{"compound": "V2MoPd", "space_group": "P4/mmm", "method": "DFT-PBEsol", "formation energy [eV/atom]": -0.12}
{"compound": "AlGa2B2P5", "space_group": "Imm2", "method": "DFT (LDA)", "formation energy [eV/atom]": -0.32}
{"compound": "GaInF6", "space_group": "R-3", "method": "RPA@r2SCAN", "formation energy [eV/atom]": -2.76}
{"compound": "PbHfGe2O8", "space_group": "C2/m", "method": "DFT-PBEsol", "formation energy [eV/atom]": -1.88}
{"compound": "HfZnN2", "space_group": "I-42d", "method": "MACE-MPA-0+D3(BJ) (machine-learned potential)", "formation energy [eV/atom]": -1.01}
{"compound": "In3Zr3Mg2", "space_group": "C222", "method": "DFT-HSE06", "formation energy [eV/atom]": -0.12}
{"compound": "PtRu5", "space_group": "P-62m", "method": "DFT (LDA)", "formation energy [eV/atom]": 0.00}
{"compound": "Hg4SeTe3", "space_group": "R-3m", "method": "SevenNet-0 (machine-learned potential)", "formation energy [eV/atom]": -0.05}